{"formula": "AgLaO", "sg": "P4/nmm", "case": "Au substitutional on Ag (Au_Ag), on 1 of 8 sublattice sites", "xc": "r2SCAN", "energy of substitution [eV]": -0.9}
{"formula": "body-centered tetragonal elemental gallium(001)", "case": "film thickness 11.2 Å", "xc": "r2SCAN", "γ_surf [J/m^2]": 0.4, "measured": "Ga (Cmce): mean surface energy = 0.77 J/m² (293 K)"}
{"formula": "AlCuNb(100)", "sg": "I4mm", "case": "film thickness 8.6 Å", "xc": "HSE06", "remark": "doubtful: it includes the strain energy of another functional's geometry", "γ_surf [J/m^2]": 2.2}
{"formula": "PbCs2F6(11-20)", "sg": "P-3m1", "case": "film thickness 12.8 Å", "xc": "r2SCAN", "γ_surf [J/m^2]": 0.3}
{"formula": "hcp elemental barium(10-10)", "sg": "P6_3/mmc", "case": "film thickness 3.8 Å", "xc": "TM", "DOS within ~0.2 eV of EF [states/eV per atom]": 2.945}
{"formula": "Sr3Cu2Zn2Sb4", "sg": "P-3m1", "xc": "vdW-DF-cx", "calculated energy gap between occupied and unoccupied states [eV]": 0.000}
{"formula": "Cu2HgSnSe2Te2", "sg": "Fmm2", "case": "neutral Cu vacancy, 32-atom cell, from the pure elements", "xc": "PET-MAD-S 1.6 (machine-learned potential)", "ΔEf [eV]": 0.2}
{"formula": "Ir3Co4", "sg": "P-1", "case": "(001) surface, 11.6 Å film", "xc": "PBEsol", "γ_surf [J/m^2]": 2.9}
{"formula": "Ga3SiCN3", "sg": "Pm", "case": "O substitutional on N (O_N) (site 3 of 3), on 1 of 12 sublattice sites", "xc": "HSE06", "calculated largest gap near EF [eV]": 3.239, "calculated energy gap between occupied and unoccupied states [eV]": 0.000}
{"formula": "Co6Ti2B", "sg": "Fm-3m", "case": "Pd substitutional on Co (Pd_Co), on 1 of 24 sublattice sites", "xc": "r2SCAN+rVV10", "remark": "doubtful: it includes the strain energy of another functional's geometry", "energy of substitution [eV]": 0.1}
{"formula": "AuPt5Ca8", "sg": "I-4", "case": "neutral vacant Ca site (Va_Ca) (site 1 of 2), 28-atom host supercell, chemical potentials taken from the elemental phases", "xc": "optPBE-vdW", "remark": "doubtful: it includes the strain energy of another functional's geometry", "ΔEf [eV]": 2.0}
{"formula": "hexalithium uranate(10-11)", "sg": "R-3m", "case": "film thickness 15.5 Å", "xc": "r2SCAN+D4", "E_vac − E_CBM [eV]": 2.6}